Crystal, Case, Theory, Remark, Result
CH₃C(CH₂)(CH₃)NH₂/Mo(110), -, rev-vdW-DF2, this method missed its lab check, "formation energy (against CH4(g), NH3(g) and H2(g)) 1.40 eV"
Mo(N(CH3)2)(NH) adsorbed on Mo/N-terminated β-Mo2N(001), -, r2SCAN+rVV10//rev-vdW-DF2, the same calculation in rev-vdW-DF2 missed its lab check, "formation energy (against Mo(s), CH4(g), NH3(g) and H2(g)) 0.92 eV"
one added water molecule (whole or as two hydroxyls) in amorphous Ga-Zn oxide (Ga:Zn = 5:1), "at a site beside a void where it rests at charge 0 as two hydroxyls, with O bonded to Ga at 1.93 Å, Ga at 2.11 Å, Ga at 2.11 Å, and O bonded to Ga at 1.93 Å, Ga at 1.97 Å, Fermi level at the conduction band minimum, against water vapour", DD-PBE0, "a learned potential made the glass; not checked against measurements, and a related check on crystals missed; without dispersion; one site in one model", formation energy (charge 0) -0.51 eV
acac adsorbed on Rh(211), acac: acetylacetonate, RPBE//rev-vdW-DF2, the same calculation in rev-vdW-DF2 missed its lab check, "formation energy (against CH4(g), H2O(g) and H2(g)) 5.84 eV"
CCCCC(ads) on TaSi₂(10-12) with Si termination, -, optB88-vdW//rev-vdW-DF2, the same calculation in rev-vdW-DF2 missed its lab check, formation energy (against CH4(g) and H2(g)) 7.85 eV
CHCHNH adsorbed on the Al/Ni termination of NiAl(110), -, rev-vdW-DF2, this method missed its lab check, "formation energy (against CH4(g), NH3(g) and H2(g)) 2.30 eV"
Mo(CH3C(CH2)(CH3)N)((CH3)3CN) adsorbed on Si-terminated tetragonal MoSi2(112), -, RPBE//rev-vdW-DF2, the same calculation in rev-vdW-DF2 missed its lab check, "formation energy (against Mo(s), CH4(g), NH3(g) and H2(g)) 6.99 eV"
O adatom on Ru(0001) precovered with 15.7 Si atoms per nm², simulation cell of 1.02 nm² in the surface plane, optB88-vdW//rev-vdW-DF2, the same calculation in rev-vdW-DF2 missed its lab check on clean surfaces; the layer is metastable, formation energy (against H2O(g) and H2(g)) -0.75 eV; change in adsorption energy from the clean surface (positive if weaker) -0.07 eV
fluorine interstitial (F_i) in amorphous In-Zn oxide with In:Zn = 2:1, "fluoride site at q = -1, F–In bond lengths 2.13, 2.23 and 2.44 Å, EF at the CBM, referenced to ½F₂", DD-PBE0, a learned potential made the glass; not checked against measurements; one site in one model, formation energy (charge -1) -3.21 eV
Ti(NH₃)Cl₂ adsorbed on the N/Ti termination of TiN(100), -, rev-vdW-DF2, this method missed its lab check, "formation energy (against Ti(s), HCl(g), NH3(g) and H2(g)) -4.69 eV"
Al(N(CH3)2)3F adsorbed on Al-terminated Al3Ti(110), -, RPBE//rev-vdW-DF2, the same calculation in rev-vdW-DF2 missed its lab check, "formation energy (against Al(s), CH4(g), NH3(g), HF(g) and H2(g)) 4.43 eV"
oxygen interstitial (O_i) in amorphous In-Ga oxide with In:Ga = 2:1, "site-averaged, EF at the CBM, relative to ½O₂", DFT (r2SCAN), "a learned potential made the glass; not checked against measurements, and a related check on crystals missed", formation energy (charge 0) 0.83 eV; formation energy (charge -2) -0.43 eV
[CH3][N]1[Si]2[N]([CH3])[C]12[CH3] adsorbed on Ir(111), -, RPBE//rev-vdW-DF2, the same calculation in rev-vdW-DF2 missed its lab check, "formation energy (against CH4(g), NH3(g), SiH4(g) and H2(g)) 3.02 eV"
"H_i near the Si₃N₄/GaN interface, both polar faces of GaN", "1.8 Å into the amorphous Si3N4 from interface 2, the N face, (000-1), of GaN against Si3N4, bonded to 1 N at charge +1, bonded to 1 Si at charge -1, Fermi level at the VBM of GaN, against H2 molecules", hybrid DFT (HSE06), one site in one model; not checked against measurements, formation energy (charge +1) -3.54 eV
"O-O dimer formed by self-trapped holes (peroxide, defect charge +2) in an amorphous oxide with cation ratio In:Ga:Zn = 2:1:2", "on atoms within a few Å of an O site at the top of the valence band, originally bonded to Zn at 1.91 Å, Zn at 1.95 Å, In at 2.04 Å, Zn at 2.22 Å, Fermi level at the conduction band minimum, against the perfect film", DFT (r2SCAN), "a learned potential made the glass; not checked against measurements, and a related check on crystals missed; one site in one model; the holes would rather be in the valence band", formation energy (charge +2) 3.05 eV
adsorbed W(CH₃)₃ on Si-terminated tetragonal WSi₂(112), -, RPBE//rev-vdW-DF2, "the same calculation in rev-vdW-DF2 missed its lab check; some starts fell apart, so it may be short-lived", "formation energy (against W(s), CH4(g) and H2(g)) 3.63 eV"
adsorbed cyclo-CH₂CHCHCHCHCHCHCH on the (111) surface of copper, -, rev-vdW-DF2, this method missed its lab check, formation energy (against CH4(g) and H2(g)) 8.68 eV
single F-for-O substitution in an amorphous InGaZnO₄ model obtained by cooling at 270 K ps⁻¹, "relative to half a molecule each of F₂ and O₂, electron chemical potential at the CBM, O site with original nearest neighbours Zn at 1.87, 1.98 Å and In at 2.08, 2.22 Å", HISS, a learned potential made the glass; not checked against measurements; one site in one model; includes a lasting rearrangement of the glass, formation energy (charge -1) 0.79 eV
COOH(ads) on CoSi₂(111) with Si termination, -, optB88-vdW//rev-vdW-DF2, the same calculation in rev-vdW-DF2 missed its lab check, "formation energy (against H2O(g), CH4(g) and H2(g)) 1.26 eV"
CNH₂ on Al-terminated θ-CuAl₂(001), -, RPBE//rev-vdW-DF2, the same calculation in rev-vdW-DF2 missed its lab check, "formation energy (against CH4(g), NH3(g) and H2(g)) 2.29 eV"
Rh(CH3NC(CH3)NCH2)(CO)2 adsorbed on Al/Rh-terminated RhAl(110), -, r2SCAN+rVV10//rev-vdW-DF2, "the same calculation in rev-vdW-DF2 missed its lab check; some starts fell apart, so it may be short-lived", "formation energy (against Rh(s), CH4(g), NH3(g), H2O(g) and H2(g)) 7.32 eV"
an O vacancy near the interface of amorphous HfO2 on amorphous InGaZnO4, "0.9 Å into the amorphous InGaZnO4 from interface 2, at a site bonded to 2 Ga + 1 Hf, Fermi level at the VBM of amorphous InGaZnO4, against O2 molecules", hybrid DFT (HSE06), one site in one model; a nearby site is lower; a lower state of another sort isn't counted; a lower structure may be missing; not checked against measurements, formation energy (charge +2) -2.59 eV
interstitial O in amorphous In-Ga-Zn oxide (In:Ga:Zn = 4:2:3), "at a site where it rests at charge 0 as a peroxide ion, with O bonded to Ga at 1.96 Å, Zn at 2.07 Å, and O bonded to Zn at 2.19 Å, In at 2.29 Å, In at 2.37 Å, Fermi level at the conduction band minimum, against ½O2", HISS, "a learned potential made the glass; not checked against measurements, and a related check on crystals missed; one site in one model", formation energy (charge 0) 0.70 eV; formation energy (charge -2) -0.94 eV
substitutional nitrogen impurity (N_O) in amorphous Ga₂O₃, "on a threefold O site with Ga neighbors at 1.86, 1.90 and 1.92 Å in the pristine host, Fermi energy at the conduction band edge, with respect to ½N₂ and ½O₂", DFT (r2SCAN), "a learned potential made the glass; not checked against measurements, and a related check on crystals missed; one site in one model", formation energy (charge +1) 6.06 eV; formation energy (charge -1) 3.64 eV
one extra H2O molecule (intact or dissociated into two OH groups) in amorphous In-Ga-Zn-O (In:Ga:Zn = 1:3:2), "at a site beside a void where it rests at charge 0 as two hydroxyls, with O bonded to Ga at 1.81 Å, Zn at 1.97 Å, and O bonded to Ga at 1.91 Å, Ga at 2.05 Å, Zn at 2.24 Å, Fermi level at the conduction band minimum, against water vapour", DD-PBE0, "a learned potential made the glass; not checked against measurements, and a related check on crystals missed; without dispersion; one site in one model", formation energy (charge 0) -0.64 eV
self-trapped holes (a peroxide at charge +2) in amorphous In2O3, "on atoms within a few Å of an O site at the top of the valence band, originally bonded to In at 2.06 Å, In at 2.15 Å, In at 2.17 Å, Fermi level at the conduction band minimum, against the perfect film", DFT (r2SCAN), "a learned potential made the glass; not checked against measurements, and a related check on crystals missed; one site in one model", formation energy (charge +2) 1.63 eV
Co(CH3NC(CH3)NCH2) adsorbed on Co/Si-terminated CoSi(100) precovered with 6.8 SiCl per nm², 1.17 nm² cell, optB88-vdW//rev-vdW-DF2, the same calculation in rev-vdW-DF2 missed its lab check on clean surfaces; the layer has a lower arrangement that the search missed, "formation energy (against Co(s), CH4(g), NH3(g) and H2(g)) 4.01 eV"
CH2CC adsorbed on Si-terminated Mo5Si3(110), -, optB88-vdW//rev-vdW-DF2, the same calculation in rev-vdW-DF2 missed its lab check, formation energy (against CH4(g) and H2(g)) 3.92 eV
Pt(CH2)(CH3) adsorbed on Pt(111), -, r2SCAN+rVV10//rev-vdW-DF2, the same calculation in rev-vdW-DF2 missed its lab check, "formation energy (against Pt(s), CH4(g) and H2(g)) 1.37 eV"
interstitial H near the interface of Si3N4 on Si(001), "8.5 Å into the Si from interface 1, bonded to 2 Si at charge +1, bonded to 1 Si at charge -1, Fermi level at the VBM of Si, against H2 molecules", hybrid DFT (HSE06), one site in one model; not checked against measurements, formation energy (charge +1) 0.74 eV; formation energy (charge 0) 1.71 eV; formation energy (charge -1) 2.46 eV
SiClN(CH₃)₂ adsorbed on Ni-terminated δ-Ni₂Si(100) (axes b < a < c), -, optB88-vdW//rev-vdW-DF2, the same calculation in rev-vdW-DF2 missed its lab check, "formation energy (against CH4(g), NH3(g), SiH4(g), HCl(g) and H2(g)) -1.14 eV"
SiH₃ adsorbed on a silicon-terminated C54 TiSi₂(111) surface already carrying 3.7 N(CH₃)₂ per square nanometer, simulation cell of 1.36 nm² in the surface plane, r2SCAN+rVV10//rev-vdW-DF2, the same calculation in rev-vdW-DF2 missed its lab check on clean surfaces, formation energy (against SiH4(g) and H2(g)) -0.16 eV; change in adsorption energy from the clean surface (positive if weaker) 0.26 eV